Computed values

* Si-I, N–vacancy defect pair (N_Si–V_Si), most stable geometry for each charge state: DD-r2SCAN (remark: the spin is unsure) algebraically smallest eigenvalue of Pij, the elastic dipole tensor, in the -1 charge state with EF at the valence-band edge (positive if the crystal expands) -42.9 eV, intermediate principal component of the defect elastic dipole in charge state -1, Fermi energy at the valence-band maximum, positive for a defect that expands the host -23.7 eV, largest principal value of the elastic dipole tensor in charge state -1 with the Fermi level at the VBM (positive for lattice expansion) -7.6 eV
* HfO2 (Pca21), interstitial Zr, in the lowest form on its migration path: r²SCAN (remark: depends on the cell's size; a rival form or path lies close; not checked against measurements) algebraically smallest eigenvalue of Pij, the elastic dipole tensor, in the +4 charge state with EF at the valence-band edge (positive if the crystal expands) 29.3 eV, intermediate principal component of the defect elastic dipole in charge state +4, Fermi energy at the valence-band maximum, positive for a defect that expands the host 38.1 eV, largest principal value of the elastic dipole tensor in charge state +4 with the Fermi level at the VBM (positive for lattice expansion) 54.6 eV
* 4H-SiC, Cl–H defect pair (Cl_C–H_i), most stable geometry for each charge state: r²SCAN (remark: not checked against measurements) algebraically smallest eigenvalue of Pij, the elastic dipole tensor, in the +1 charge state with EF at the valence-band edge (positive if the crystal expands) 18.0 eV, intermediate principal component of the defect elastic dipole in charge state +1, Fermi energy at the valence-band maximum, positive for a defect that expands the host 21.5 eV, largest principal value of the elastic dipole tensor in charge state +1 with the Fermi level at the VBM (positive for lattice expansion) 22.7 eV
* hexagonal GaN, Ti in an interstitial position, most stable configuration on the diffusion path: r²SCAN (remark: the supercell may bias an open shell's anisotropy; not checked against measurements) algebraically smallest eigenvalue of Pij, the elastic dipole tensor, in the +3 charge state with EF at the valence-band edge (positive if the crystal expands) 14.0 eV, intermediate principal component of the defect elastic dipole in charge state +3, Fermi energy at the valence-band maximum, positive for a defect that expands the host 24.6 eV, largest principal value of the elastic dipole tensor in charge state +3 with the Fermi level at the VBM (positive for lattice expansion) 24.9 eV